Pt$_2$BiSb (P$\bar{6}$m2, hexagonal), (11$\bar{2}$0) surface plane / r2SCAN+rVV10 / surface formation energy: 0.90 J m⁻²